crystal  space group  system  theory  result
V6Ga2C  I4/mmm  (101) face, 17.6 Å thin film  r2SCAN+SOC  electronic DOS in a window of about ±0.2 eV centered on the Fermi energy 0.771 states/eV per atom
HfAuAl  P-6m2  (11-20) face, 8.8 Å thin film  LDA+SOC  electronic DOS in a window of about ±0.2 eV centered on the Fermi energy 0.846 states/eV per atom
YZr2N3  I4/mmm  -  HSE06 hybrid DFT  electronic DOS in a window of about ±0.2 eV centered on the Fermi energy 0.209 states/eV per atom
LaPd4Sn6  -  (001) film, about 10 Å thick (on the ordered crystal's own axes), with In for the outermost Sn  DFT (PBEsol)  electronic DOS in a window of about ±0.2 eV centered on the Fermi energy 0.591 states/eV per atom
NbRh2Al  P4/mmm  -  r2SCAN+rVV10  electronic DOS in a window of about ±0.2 eV centered on the Fermi energy 0.507 states/eV per atom; average Fermi velocity 6.079 10⁵ m/s
Nb2Sn  I4/mmm  (001) surface, 18.1 Å film  HISS  electronic DOS in a window of about ±0.2 eV centered on the Fermi energy 0.585 states/eV per atom
IrRh4  -  thin film exposing the (110) face, approx. thickness: 8 Å, orientation: {210} (parent cubic basis), substitution: Cu for outermost Rh  mBEEF  electronic DOS in a window of about ±0.2 eV centered on the Fermi energy 1.127 states/eV per atom
Mg3Sc3CuGe2  P-62m  (10-10) face, 18.1 Å thin film  DFT (PBEsol)  electronic DOS in a window of about ±0.2 eV centered on the Fermi energy 0.475 states/eV per atom
Ba2AuCu  R3m  -  DFT (PBEsol)  electronic DOS in a window of about ±0.2 eV centered on the Fermi energy 0.669 states/eV per atom; average Fermi velocity 3.529 10⁵ m/s; polycrystalline shear modulus in the Voigt-Reuss-Hill approximation 8.26 GPa; E_VRH 21.71 GPa; elastic constant C11 47.72 GPa; elastic constant C12 21.96 GPa
CsFe2Se3  Cmcm  (110) face, 22.1 Å thin film  HSE06 hybrid DFT  electronic DOS in a window of about ±0.2 eV centered on the Fermi energy 0.253 states/eV per atom; spin polarization near the Fermi level 99.38 %; largest on-site spin moment 2.630 μ_B
ordered In0.75Al0.25P  R-3m  -  MS-PBEl  electronic DOS in a window of about ±0.2 eV centered on the Fermi energy 0.461 states/eV per atom
LaFe2Si  -  thin film exposing the (11-20) face, ≈8-Å-thick layer with the outermost Fe substituted by Mn, indices in the ordered crystal's lattice basis  HSE12s  electronic DOS in a window of about ±0.2 eV centered on the Fermi energy 0.455 states/eV per atom; spin polarization near the Fermi level -29.64 %; largest on-site spin moment 4.083 μ_B